DFT results

- intermetallic Co<sub>2</sub>Al<sub>3</sub> (001) (No. 139), 14.1 Å thick film: DFT-PBEsol ⟨d<sub>NN</sub>⟩ 2.434 Å, vertical distance between the film's topmost and bottommost nuclei 12.45 Å, minimum interatomic distance 2.409 Å
- Y<sub>2</sub>HfP<sub>3</sub> (yttrium hafnium phosphide) (No. 139), (110) face, 13.6 Å thick film: DFT (r2SCAN) ⟨d<sub>NN</sub>⟩ 2.665 Å, vertical distance between the film's topmost and bottommost nuclei 11.36 Å, minimum interatomic distance 2.498 Å
- ordered Sn<sub>0.5</sub>Ge<sub>1.5</sub>C (11-20) (No. 156), 3.6 Å thick film: DFT (r2SCAN) ⟨d<sub>NN</sub>⟩ 1.921 Å, vertical distance between the film's topmost and bottommost nuclei 2.933 Å, minimum interatomic distance 1.855 Å
- intermetallic CoPt<sub>3</sub>Ni<sub>2</sub> (100) (No. 12), 12.9 Å thick film: DFT-PBEsol ⟨d<sub>NN</sub>⟩ 2.564 Å, vertical distance between the film's topmost and bottommost nuclei 10.75 Å, minimum interatomic distance 2.540 Å
- intermetallic TiTaNiAu (110) (No. 99), 4.5 Å thick film: DFT (r2SCAN) ⟨d<sub>NN</sub>⟩ 2.503 Å, vertical distance between the film's topmost and bottommost nuclei 2.417 Å, minimum interatomic distance 2.348 Å
- MoRuNi (P21/m), (010) surface, 8.4 Å film: DFT (r2SCAN) ⟨d<sub>NN</sub>⟩ 2.509 Å, vertical distance between the film's topmost and bottommost nuclei 6.256 Å, minimum interatomic distance 2.490 Å
- Ge<sub>2</sub>Te<sub>3</sub> (No. 166), two-dimensional (2D) nanosheet, 2-layer: r2SCAN+rVV10 ⟨d<sub>NN</sub>⟩ 2.813 Å
- NiTe (nickel telluride) (No. 160), (11-20) face, 20.7 Å thick film: DFT (r2SCAN) ⟨d<sub>NN</sub>⟩ 2.514 Å, vertical distance between the film's topmost and bottommost nuclei 19.47 Å, minimum interatomic distance 2.459 Å
- VSnS<sub>2</sub>Se<sub>2</sub> (No. 10), two-dimensional (2D) nanosheet, layer count 1: rev-vdW-DF2 ⟨d<sub>NN</sub>⟩ 2.474 Å, thickness between the outermost atoms 3.275 Å, cell length a 3.445 Å, b 6.465 Å
- intermetallic Ti<sub>3</sub>Ga (100) (No. 59), 4.6 Å thick film: DFT (r2SCAN) ⟨d<sub>NN</sub>⟩ 2.682 Å, vertical distance between the film's topmost and bottommost nuclei 2.394 Å, minimum interatomic distance 2.636 Å
- IrCo2NiGa4 (R-3m), (10-10) surface, 3.6 Å film: DFT (r2SCAN) ⟨d<sub>NN</sub>⟩ 2.418 Å, vertical distance between the film's topmost and bottommost nuclei 4.757 Å, minimum interatomic distance 2.328 Å
- ordered InP<sub>0.5</sub>As<sub>0.25</sub>Sb<sub>0.25</sub> (11-20) (No. 156), 6.4 Å thick film: DFT (r2SCAN) ⟨d<sub>NN</sub>⟩ 2.593 Å, vertical distance between the film's topmost and bottommost nuclei 5.234 Å, minimum interatomic distance 2.499 Å